r²SCAN run on monoclinic Rh3PtGe4 [Pm] finished: electronic density of states at the Fermi level N(EF) = 0.27 per eV per atom